Task: estimate the LMBJ result for As₂SO₂ in C2, No. 5 (+4.5% (001) biaxial strain, out-of-plane dimension fixed) (remark: doubtful).
Answer: effective mass of electrons 1.13 m_0